Ca2WO5 (C2), (001) surface, ending in O over Ca by r²SCAN -> surface energy γ 0.7 J/m²